DFT results

formula, theory, remark, insulator density [g/cm^3], optical dielectric constant of the insulator
4H-SiC–Si0.6Al0.4O0.72N0.72 interface, r²SCAN, a learned potential made the glass, 2.56, 2.98
GaN–LaPO4 interface, r²SCAN, a learned potential made the glass, 4.29, 3.01
amorphous Al0.8Sc0.2O1.5 on 4H-SiC, r²SCAN, a learned potential made the glass, 3.02, 2.92
GaN–Al0.7Ti0.3ON0.43 interface, r²SCAN, a learned potential made the glass, 3.21, 4.09